Computed values

| crystal | space group | system | observed | method | remark | static dielectric constant |
|---|---|---|---|---|---|---|
| Ca5 S3 Se1 Te1 | Cm, no. 8 | - | - | PBEsol | - | 13.4 |
| I1 Li2 O6 Y1 | R3̄, no. 148 | at 4 GPa | - | PBEsol | - | 13.3 |
| Cd1 Ga1 In1 S2 Te2 | P1, no. 1 | - | - | r2SCAN | - | 10.6 |
| Ba1 Li2 Se2 | P3̄m1, no. 164 | - | - | PBEsol | - | 10.4 |
| BaZnTe2O7 | Ama2 | - | - | PBEsol | - | 16.2 |
| Ac1 K2 La1 Se4 | P2/m, no. 10 | - | - | PBEsol | - | 12.4 |
| Al1 Nb1 O4 | P2/c, no. 13 | - | Al1 Nb1 O4 (C2/m): static permittivity = 12 (ceramic, microwave frequency) | r2SCAN | - | 22.0 |
| HfGeO4 | Pmmm | - | - | PBEsol | doubtful: two programs disagree under PBEsol | 29.1 |
| Cl6 Mg1 Tl1 Y1 | P312, no. 149 | - | - | r2SCAN | - | 8.2 |
| Br4 K3 Rb1 | Cmmm, no. 65 | on the lattice of K3RbCl4 | - | PBEsol | - | 4.4 |
| PNO | I212121 | +0.8% uniaxial strain along [100] | - | PBEsol | - | 6.3 |
| I2 Li4 O1 | I4/mmm, no. 139 | - | - | r2SCAN | - | 10.4 |